Calculated properties

cobalt nickel silicide (Co₂Ni₃Si₁₀) (Immm) by r2SCAN => density of states within about 0.4 eV of the Fermi energy 0.150 states/eV per atom
NbTaLiCsO₆ (R3m) by PBEsol (remark: doubtful) => conduction-band effective mass 1.18 m_0
intermetallic NbW (Cmmm), under uniaxial strain of +1.5% in the [010] direction by PBEsol => longest center-to-vertex distance in the W coordination polyhedron 2.793 Å, average transverse strain -0.540 %
YRbOTe (Pmm2), -0.75% isotropic strain within the (001) plane by PET-OMat-S+D3(BJ) (machine-learned potential) => average volume per atom 33 A^3/atom